Fe1 In1 S7 Y3 (space group P63) by r2SCAN => volume 21 Å³ per atom
LaPt2Al2 (space group P4/nmm) by SCAN => theoretical band gap 0.0 eV